Simulation summary

crystal & space group & system & functional & remark & result \\
\hline
MoAl$_{12}$ & Im$\bar{3}$ & substitutional vanadium impurity at the Mo site, 1 in 4 & r²SCAN & doubtful & DOS within ~0.4 eV of E$_{F}$ 0.350 states/eV per atom \\
SrMg$_{4}$La$_{5}$ & P4/mmm & substitutional Zr impurity at the La site (8-fold site), 1 in 20 & r²SCAN+SOC & doubtful: it includes the strain energy of another functional's geometry & substitution energy E$_{sub}$ 0.8 eV \\
CaCd$_{2}$ & P6$_{3}$/mmc & - & r²SCAN+SOC & - & DOS within ~0.4 eV of E$_{F}$ 0.458 states/eV per atom \\
ordered Mg$_{0.5}$Zn$_{1.5}$Rh & P2$_{1}$/m & - & SevenNet-0 (machine-learned potential) & without LO-TO splitting & top zone-centre optical mode 291 1/cm \\
ZrCu$_{2}$Sn & P6$_{3}$/mmc & neutral Cu antisite on the Sn site, 32-atom cell, from the pure elements & PBEsol & - & formation energy E$_{f}$ 0.5 eV \\
FeCo$_{2}$Al$_{3}$(101) slab & P4/mmm & 8.0 Å film & r²SCAN & doubtful: the cells may be in different spin or electronic states, so their differences needn't come from the stated change & surface energy 2.3 J m⁻² \\
Na2MnGeO4 & Pc & Sb substituting for Mn, 1 in 4 & PBEsol+DMFT & - & max. long-lived d moment (PM state) 4.831 Bohr magnetons; max. instantaneous d moment 4.849 Bohr magnetons \\
LiMoOsAl(110) slab & F$\bar{4}$3m & 4.3 Å film & vdW-DF-cx & - & workfunction 3.5 eV \\
Ba$_{3}$RuN$_{3}$(0001) slab & P6$_{3}$/m & 5.5 Å film & r²SCAN & - & DOS within ~0.2 eV of E$_{F}$ 1.234 states/eV per atom \\
ordered Sn$_{0.125}$Ge$_{0.625}$Si$_{0.25}$ & Amm2 & neutral Ge monovacancy (site 2 of 4), 32-atom cell, from the pure elements & PBEsol & - & formation energy E$_{f}$ 2.7 eV \\
Ca8Mg3Zn3 & Amm2 & - & r²SCAN & - & avg. distance from Zn to its 12 NNs 3.347 Å \\
Mg$_{2}$LaPd(010) slab & Cmcm & 10.4 Å film & r²SCAN+SOC & - & DOS within ~0.2 eV of E$_{F}$ 0.739 states/eV per atom \\
TaIrAl$_{2}$ & P4/mmm & - & r²SCAN & - & DOS within ~0.4 eV of E$_{F}$ 0.237 states/eV per atom \\
CaAg$_{6}$In$_{6}$ & C2/m & substitutional Zn impurity at the Ag site (site 1 of 2), 1 in 12 & r²SCAN+rVV10 & - & DOS within ~0.4 eV of E$_{F}$ 0.301 states/eV per atom \\
Ti4Co & I4/m & (100) surface, 14.0 Å film & LDA & - & DOS within ~0.2 eV of E$_{F}$ 1.353 states/eV per atom \\
Pd$_{3}$Au$_{3}$Cu$_{2}$ & Immm & - & vdW-DF3-opt2 & - & DOS within ~0.2 eV of E$_{F}$ 0.323 states/eV per atom \\
LaNi$_{2}$Zn$_{5}$(010) slab & Immm & 7.2 Å film & PET-OMat-S (machine-learned potential) & - & surface energy 1.0 J m⁻² \\
La$_{2}$RuRh$_{3}$Si$_{2}$P$_{2}$ & C2 & - & r²SCAN & - & formation energy -1.2 eV/atom \\
Ge$_{3}$C(11$\bar{2}$0) slab & R$\bar{3}$m & 3.6 Å film & PBEsol & - & conduction band minimum below the vacuum level 4.4 eV \\
NbSn$_{2}$PtTe$_{8}$ & P2/m & - & SCAN+rVV10 & - & DOS within ~0.4 eV of E$_{F}$ 0.535 states/eV per atom \\
ScAgGa & P$\bar{6}$m2 & substitutional Pd impurity at the Ag site, 8.33% Pd & optB88-vdW & - & DOS within ~0.4 eV of E$_{F}$ 0.633 states/eV per atom \\
IrNi$_{3}$CuAl$_{5}$ & P4mm & neutral Al antisite on the Ni site (next to 8 Al), 40-atom cell, from the pure elements & r²SCAN & - & formation energy E$_{f}$ 1.6 eV \\
Ga$_{2}$BAs$_{3}$ & I$\bar{4}$m2 & neutral As antisite on the B site, 54-atom cell, from the pure elements & PET-OMat-S (machine-learned potential) & - & formation energy E$_{f}$ 0.1 eV \\
Sr$_{9}$In$_{3}$O$_{2}$ & P$\bar{3}$ & - & WC & - & DOS within ~0.4 eV of E$_{F}$ 0.803 states/eV per atom \\